First-principles data

Q: What does DFT (r2SCAN) give for Cu on Al's site paired with one Al vacancy in Cu2Al3 in P-3m1 (remark: this method missed its lab check on diffusion in compounds; its lowest form is Cu vacancy plus 2 × Cu on Al's site; a lower path may exist)?
A: The c-direction migration barrier Em (reference: lowest metastable intermediate on the path) is 0.89 eV.

Task: estimate the DFT (r2SCAN) result for Mg at a Σ = 13 (510)[001] symmetric tilt GB in face-centred cubic Cu (solute coverage of one atom per 0.98 nm²) (remark: only its sign was checked against measurements).
Answer: effect of solute on work of separation, per solute atom, Rice-Wang (positive = cohesion-enhancing, negative = embrittling), without solute rearrangement to other surface sites 0.23 eV and ΔW_sep (solute at its as-cleaved surface site) 0.04 J/m2

Task: estimate the RPBE//r²SCAN+rVV10 result for the etch step (*N)2(*NH)Si(OH) + H2O(g) → (*N)2Si(OH)2···*NH2 (H2O adding across the Si-N back bond (to *NH)) on β-Si3N4(0001) with 6.0 OH and 6.0 NH per nm² (1.50 nm² cell) (remark: not checked against measurements; the surface is metastable, as it has a lower form).
Answer: E_ads = E(surface + reactant) − E(surface) − E(reactant) -0.23 eV and reaction energy from separated reactants to product 1.66 eV

Q: What does r²SCAN+rVV10//rev-vdW-DF2 give for the reaction Hacac* → acac* + H* on Co(0001) (Hacac: acetylacetone (enol), acac: acetylacetonate) (remark: the same calculation in rev-vdW-DF2 missed its lab check)?
A: The intrinsic activation energy of the surface step, from the adsorbed reactant is 0.80 eV and the saddle-point energy with respect to the gaseous reactant is -0.52 eV.